{"formula": "aqueous [Al(OH)3(H2O)2]", "case": "trigonal bipyramidal, singlet", "xc": "B3LYP-D4/C-PCM with no outer waters", "Al–OH bond length [Å]": 1.768, "shortest Al–Ow bond distance [Å]": 2.031, "greatest aluminum–oxygen bond length to an aqua ligand [Å]": 2.042}
{"formula": "HfO2:Ti (Pca2₁, Ti on 6.25% of cation sites)", "case": "clamped to the polar phase's (001) plane at +3% biaxial strain, in its own lowest orientation, one quasi-random Hf30Ti2O64 cell", "xc": "r2SCAN+rVV10", "remark": "not checked against measurements", "min(apc, bpc, cpc) [Å]": 4.927, "intermediate edge length of the pseudocubic cell [Å]": 5.148, "max(apc, bpc, cpc) [Å]": 5.379}
{"formula": "t-HfO2 (112) slab in vacuum (P42/nmc, 8 cation layers)", "case": "indexed on a 3.6 × 3.6 × 5.2 Å cell, with 3 HF taken up on each face per 36 Å² cell", "xc": "r2SCAN+rVV10", "remark": "not checked against measurements; it may have no barrier to the lower form; only metastable", "modulus of the in-plane polar displacement uIP (cations relative to anions, slab centre) [Å]": 0.027, "abs. OOP polar displacement, cations vs. anions, film center [Å]": 0.000}
{"formula": "bare TiN(100)", "case": "reaction RuO4 → RuO3* + O* at a full inhibitor layer of pyrrole (bound by pyrrole → C4H4N* + ½ H2; 3.9 per nm²), less one molecule per cell,, 1.78 nm² cell, gas at 10 Pa", "xc": "transition-state theory on r2SCAN+rVV10", "remark": "not checked against measurements; an unconfirmed saddle; the inhibitors move aside, over an unknown barrier; with estimated vibrations", "log10 of the probability of reaction per gas-surface collision at 250 °C": 0.0}
{"formula": "gas-phase dissociation AlHMeCl → AlMeCl + H", "xc": "r2SCAN-D4//ωB97X-D3(BJ)", "remark": "not checked against measurements", "D_0 [eV]": 3.40}
{"formula": "RhSi", "sg": "Pnma", "case": "O trapped at a vacancy of Si, O next to 2 Si and 1 Rh", "xc": "RPBE on rescaled r2SCAN geometries", "remark": "not checked against measurements", "binding energy of interstitial oxygen to the vacancy excluding ZPE (positive for attraction) [eV]": 1.67, "O–vacancy binding energy (relative to interstitial O, positive for attraction, with r2SCAN ZPE correction) [eV]": 1.69}
{"formula": "H-terminated Si(111) (one H per top-layer Si atom)", "case": "O atom (in Cl2HMoO2; bonded to Mo) of reacted MoO2Cl2 (split into Cl2MoO (on H and Si) and O (on Si)), coverage 0.87 per nm²", "xc": "PBEsol ΔSCF on r2SCAN+rVV10 geometries", "remark": "its lab check passed, but had no case like this; other products may be lower; less sure, as electrons probably drifted into a level that the hole pulls down", "oxygen 1s ionisation energy referred to the adsorbate-free surface's vacuum level after calibration against a single measured line [eV]": 535.82}
{"formula": "individual Al adatom at the Cu(111) B-step with triangular microfacets", "xc": "transition-state theory on RPBE with r2SCAN+rVV10's prefactor", "remark": "the same calculation in r2SCAN+rVV10 missed its lab check on barriers; the adatom is metastable, as it's lower once it enters or rearranges the surface; the prefactor is assumed, and may be tenfold off; only a scale, as the barrier is under 3 kT", "exchange rate per path for step descent at 25 °C [s⁻¹]": 6e+11, "exchange rate per path for step descent at 100 °C [s⁻¹]": 8e+11, "exchange rate per path for step descent at 250 °C [s⁻¹]": 1.1e+12, "exchange rate per path for step descent at 400 °C [s⁻¹]": 1.4e+12}
{"formula": "the gas-phase dissociative ionization e⁻ + CoH(CO)2 → CoH(CO) + CO⁺ + 2 e⁻", "xc": "CCSD(T)//ωB97X-D3(BJ)", "remark": "not checked against measurements", "0 K thermochemical threshold energy [eV]": 14.97}
{"formula": "gas-phase dissociation SnEt2Cl2⁺ → SnEtCl2 + C2H5⁺", "xc": "ωB97M-V//ωB97X-D3(BJ)", "remark": "not checked against measurements", "energy of dissociation at 0 K [eV]": 1.59}
{"formula": "phosphosilicate glass with one P to eight Si (modelled as Si32P4O74)", "case": "reaction P-O + H2O → P-OH + H-O of one molecule with one P-O bond, at one 1.54 Å bond picked as typical, with the attacked P bonded to 4 O, and the leaving O to 1 P and 1 Si at an angle of 157° to the bond, with the molecule beside it, before it reacts", "xc": "r2SCAN+rVV10", "remark": "the glass is a bond-switching model; other bonds change too", "net charge on the attacked P by Bader partitioning [e]": 3.78, "atoms-in-molecules (AIM) net charge of the leaving oxygen [e]": -1.60, "net atomic charge of the molecule's O from Bader analysis [e]": -1.40, "q_Bader(transferred H) [e]": 0.69}
{"formula": "gas-phase reaction HfCl4 + cyclo[NHSiH2NHSiH2] → Hf(NHSiH2NHSiH2Cl)Cl3", "case": "second reactant: a molecular model of a silazane ring of two Si; surface modeled: silicon nitride", "xc": "ωB97X-D3(BJ)", "remark": "the new group bends back onto the metal, which a surface may not allow", "q(Hf) (Hirshfeld, product) [e]": 0.65, "Hirshfeld (stockholder) charge on the silicon atom at the site of reaction in the product [e]": 0.38}
{"formula": "Cu(cyclo[CH2CH2CHCHCH2CHCHCH])(hfac) adsorbed on Al-terminated θ-CuAl2(001)", "case": "hfac: hexafluoroacetylacetonate", "xc": "RPBE//rev-vdW-DF2", "remark": "the same calculation in rev-vdW-DF2 missed its lab check; a pose with a barely broken bond is lower; some starts fell apart, so it may be short-lived", "energy of formation from Cu(s), CH4(g), H2O(g), HF(g) and H2(g) [eV]": 20.10}
{"formula": "CsCl-type IrAl(110) under a thin melt-quenched Ta layer", "case": "layer of 26 atoms per nm², mean of 2 samples, 101 Å² surface cell", "xc": "r2SCAN + Boltzmann transport", "remark": "this method missed its lab check on pure metals; a learned potential made the layer; so thin a layer can crystallize, which makes the result depend on the cell; a wider cell would probably scatter more", "diffuse scattering fraction 1 - p (0 for specular scattering)": 0.417, "thickness-normalized surface resistivity contribution, Δρ·t per surface, thick film, current-direction average [μΩ cm nm]": 18.13, "one surface's contribution to (ρ − ρ0)d in a thick film with current along [001] [μΩ cm nm]": 12.74, "one surface's contribution to (ρ − ρ0)d in a thick film with current along [1-10] [μΩ cm nm]": 23.34}
{"formula": "iPrOH adsorbed on fluorinated α-Al2O3(0001), with 15.3 bridging F per nm²", "case": "coverage 0.73 per nm², intact", "xc": "ωB97M-V//r2SCAN+rVV10", "remark": "not checked against measurements", "adsorption energy, negative when adsorption is favourable [eV]": -0.36}
{"formula": "amorphous InGaZnO4 of low density (5.53 g/cm³)", "case": "O atom (bonded to 1 In, 1 Ga and 1 Zn; 3.56 Å from the defect) at an O vacancy (charge +2; the missing O was bonded to 1 In, 1 Ga and 1 Zn; nearest metals Ga at 1.8 Å, Zn at 1.8 Å, In at 2.2 Å, Zn at 2.8 Å and Zn at 3.3 Å)", "xc": "DFT-r2SCAN", "remark": "not checked against measurements; a learned potential made the glass; without the cell's charged background, about 0.2 eV higher per unit of positive charge; with the core hole its sign may differ", "O 1s binding energy shift without final-state effects, relative to the O average in the defect-free film [eV]": -0.44, "initial-state ΔBE(O 1s) vs. the same atom without the defect [eV]": -0.18}